{"formula": "Mg2Zr", "sg": "I4/mmm", "xc": "r2SCAN", "resistivity times mean free path along worst axis [×10⁻¹⁶ Ω m²]": 106}
{"formula": "Cu5Zn", "sg": "Cmmm", "xc": "r2SCAN", "resistivity times mean free path along worst axis [×10⁻¹⁶ Ω m²]": 7.54}
{"formula": "Cu6Ag", "sg": "I4/mmm", "xc": "r2SCAN", "resistivity times mean free path along worst axis [×10⁻¹⁶ Ω m²]": 7.85}
{"formula": "SrPdGa", "sg": "P-6m2", "xc": "r2SCAN", "resistivity times mean free path along worst axis [×10⁻¹⁶ Ω m²]": 15.8}
{"formula": "SrNiSn2", "sg": "R-3m", "xc": "r2SCAN", "resistivity times mean free path along worst axis [×10⁻¹⁶ Ω m²]": 30.9}
{"formula": "Ag2AuGa8", "sg": "C2/m", "xc": "r2SCAN", "resistivity times mean free path along worst axis [×10⁻¹⁶ Ω m²]": 17.2}
{"formula": "CuV2(PO4)3", "sg": "C2", "xc": "r²SCAN+U", "resistivity times mean free path along worst axis [×10⁻¹⁶ Ω m²]": 603, "spin polarisation of current [%]": 100}
{"formula": "Sc2Ni2Be", "sg": "C2/c", "xc": "r2SCAN", "resistivity times mean free path along worst axis [×10⁻¹⁶ Ω m²]": 23.6}
{"formula": "Pt6InBi", "sg": "P4/mmm", "xc": "r2SCAN", "resistivity times mean free path along worst axis [×10⁻¹⁶ Ω m²]": 32.6}
{"formula": "Mn2Al5", "sg": "P63/mmc", "xc": "r2SCAN", "resistivity times mean free path along worst axis [×10⁻¹⁶ Ω m²]": 43.1}
{"formula": "ordered W0.5Mo0.5Si2", "sg": "C2/m", "xc": "r2SCAN", "resistivity times mean free path along worst axis [×10⁻¹⁶ Ω m²]": 58.7}
{"formula": "Ca2PdPt3Ge4", "sg": "P-4m2", "xc": "r2SCAN", "resistivity times mean free path along worst axis [×10⁻¹⁶ Ω m²]": 51.8}